First-principles data

crystal; functional; relative energy (starting structure = 0) [eV]
Si: silicon with 3 B and 1 Ga added, and 3 Si removed, in charge state −1, structure a9f2c8; PBEsol; -0.94
HfO2: monoclinic HfO2 with 1 Al added, and 1 Hf and 2 O removed, in charge state +1, structure 6b77eb; PBEsol; -0.33